Computed values

ordered PtSe0.75S1.25, sheet / HSE06@PBE (remark: doubtful) / ionization energy 6.46 eV
LiGaSe2 (R3m), (11-20) surface, 8.1 Å film / DFT-PBE / ionization energy 5.75 eV
rhombohedral LaGaO3 (#167), (11-20) slab, film thickness 5.5 Å / DFT-PBEsol / ionization energy 5.97 eV
ZrTi2SnS8 (#3), sheet, number of layers: 1 / DFT (LDA) (remark: doubtful: the cell's symmetry or starting geometry may have kept it from a lower structure) / ionization energy 6.29 eV
B3 AlP, (110) slab, film thickness 13.5 Å / SCAN / ionization energy 5.98 eV
InGaSeTe, sheet / WC (remark: doubtful) / ionization energy 5.07 eV
ordered ZnSe0.2Te0.8 (#82), (100) slab, film thickness 4.7 Å / DFT-PBE / ionization energy 5.46 eV
ordered Si0.5Ge0.25Sn0.25 (#156), (11-20) slab, film thickness: 6.1 Å, termination: H / DFT (LDA) / ionization energy 5.17 eV
2H-Si0.5Ge0.5, (10-10) slab, film thickness: 13.6 Å, termination: H / DFT-PBEsol / ionization energy 4.30 eV
CuAlTe2 (#122), (110) slab, film thickness 10.8 Å / hybrid DFT (HSE06) / ionization energy 5.67 eV
MoSeS (Pm), sheet, 2 layers / LDA+SOC (remark: doubtful) / ionization energy 5.36 eV
Ga3P2As (#36), (110) slab, film thickness 7.6 Å / DFT-PBEsol / ionization energy 5.39 eV